Computed values

crystal & symmetry & system & theory & result \\
\hline
BiAlTeCl4 & I-4 & - & HSE06 hybrid DFT & computed least direct gap 2.88 eV; computed band gap with spin-orbit coupling 1.40 eV \\
S$_2$TeZn$_3$ & #9 & magnesium in an interstitial position & the study of a defect (r2SCAN, against HSE06's band edges) & defect's formation energy in mid-gap, under the growth that favours it 2.26 eV; interstitial's formation energy in mid-gap, from its element 0.87 eV \\
Al$_6$Fe$_6$Y & #71 & - & r2SCAN meta-GGA & volume 14 Å³/atom \\
Mn$_{16}$Rh$_{15}$Si$_{16}$W & #8 & - & r2SCAN meta-GGA & largest atomic moment 3.76 μB; magnetisation 1.04 T; size of the spin polarisation at Fermi level 6 %; lead of parallel spins over the best other order 4 meV per magnetic atom \\
Zr3Te2S4 & P3m1 & neutral Zr vacancy & r2SCAN meta-GGA & change of the net moment by a vacancy 0.00 μB \\
Ag$_{17}$Pt$_9$Tl & #160 & spin-unpolarized & r2SCAN meta-GGA & formation energy 0.0 eV/atom \\
3C-carborundum & - & beryllium on the silicon site & r2SCAN, against HSE06's band edges & peak of the defect's emission 1.14 eV; defect's classical barrier to capture 1.10 eV \\
gahnite (zinc aluminate) & - & (100) slab & r2SCAN meta-GGA & adsorption energy of H2O on a metal or metalloid ion -1.47 eV; adsorption energy of NH3 on a metal or metalloid ion -1.54 eV; adsorption energy of H2O on a metal or metalloid ion less that of NH3 0.07 eV \\